- Ti2Rh9Zn in P4/mmm, neutral Ti-on-Zn antisite, 48-atom cell: HSE06 hybrid DFT density of states within about 0.4 eV of the Fermi level 0.569 states/eV per atom
- Sc2ZrTi3Nb2C8 in C2/m: r2SCAN+rVV10 density of states within about 0.4 eV of the Fermi level 0.161 states/eV per atom, energy of mixing from ScZr2NbC4 and ScTi2NbC4 in the Imma structure 26.36 meV/atom
- BaLaTi2O5 in P4/mmm, hafnium on the barium site (Hf_Ba), 1 out of 4: HISS density of states within about 0.4 eV of the Fermi level 0.291 states/eV per atom
- PtPdCuSn in I-4m2, manganese on the platinum site (Mn_Pt), 1 out of 8: DFT (PBEsol) density of states within about 0.4 eV of the Fermi level 0.387 states/eV per atom, spin polarisation near the Fermi level -5.63 %, net spin moment of the cell 2.443 μB, largest spin moment on one atom 3.134 μB
- Ti3V2C5 in C2/m: HSE06 hybrid DFT density of states within about 0.4 eV of the Fermi level 0.248 states/eV per atom
- Zr3AlC2 MAX phase: N12 density of states within about 0.4 eV of the Fermi level 0.317 states/eV per atom
- La2PdSi3 in P6/mmm, As substituting for Si, 1 in 12: MS-B86bl density of states within about 0.4 eV of the Fermi level 0.399 states/eV per atom
- SnTiNb2S8 in C2, silver on the tin site (Ag_Sn), 1 out of 4: rev-vdW-DF2 density of states within about 0.4 eV of the Fermi level 0.351 states/eV per atom